Computed values

Compound & Space group & Case & Theory & Remark & Result & experiment \\
\hline
monoclinic Dy2O2Te & No. 15 & - & r2SCAN & 4f moments left out & magnetic moment 0.00 μB/atom & - \\
tetragonal Hf4Nb3H & No. 119 & - & r2SCAN & - & E_f -0.03 eV per atom & - \\
monoclinic LiSn & No. 10 & - & PBEsol, Reuss's bound at 300 K & - & Reuss-averaged bulk modulus at room temperature (PBEsol) 34.3 GPa & - \\
tetragonal LiNi2FeO4 & No. 139 & - & r2SCANh & - & theoretical E_g^dir 2.97 eV; mass per unit volume 5.74 g cm⁻³ & - \\
cubic MoReBe4 & No. 216 & - & anisotropic Eliashberg theory in PBEsol & - & superconducting critical temperature T_c (anisotropic Migdal–Eliashberg) 0.0 K & - \\
InCrS2 & Cm & - & r2SCAN+rVV10 & - & volume 20.8 Å3/atom & - \\
monoclinic TlAsTe2 & No. 13 & - & r2SCAN & - & magnetic moment 0.00 μB/atom & - \\
hexagonal ZrInH & No. 187 & - & r2SCAN with the coupling to phonons & - & γ (r2SCAN) 2.86 mJ/(mol K²) & - \\
CdTc2O6S2 & P-3m1 & - & HSE06 & - & theoretical energy gap 2.62 eV & - \\
trigonal NiAs2O6 & No. 162 & - & PET-OMat & - & temperature derivative of pressure at constant volume and 300 K from a machine-learned interatomic potential 3.74 MPa/K & - \\
KScOsO6 & F-43m & - & r2SCAN & - & static relative permittivity 40.5 & - \\
rhombohedral LiNi2Al4 & No. 166 & - & r2SCAN & - & unscreened plasma frequency ω_p from the r²SCAN functional 7.36 eV; line resistivity at 8 nm linewidth and 300 K (square cross-section, r2SCAN) 15.3 μΩ cm; ρ_ph(77 K) from Ziman's resistivity formula 0.61 μΩ cm; r2SCAN phonon-limited TCR at room temperature 0.40 % per K; electron transport lifetime τ_tr at room temperature (Drude model, r2SCAN) 15.2 fs; maximum-to-minimum directional resistivity ratio from the r²SCAN functional 1.22 & - \\
trigonal AgLuTe2 & No. 156 & - & HSE06 & - & theoretical E_g^dir 2.46 eV & - \\
tetradymite-type Sb2Te2Se & - & - & HSE06 with spin-orbit coupling & - & E_inv (HSE06, negative for inverted bands) -0.19 eV; HSE06+SOC band gap 0.19 eV; topological energy gap from the HSE06 hybrid functional 0.19 eV & - \\
SrTeO3 & Cc & no spin & r2SCAN & - & mass per unit volume 4.96 g cm⁻³; atomization energy per atom 4.57 eV per atom & SrTeO3 (phase not stated): density 4.82 g/cm³ \\
Pt4SiH2 & I4/mmm & - & r2SCAN & - & volume 12.5 Å3/atom & - \\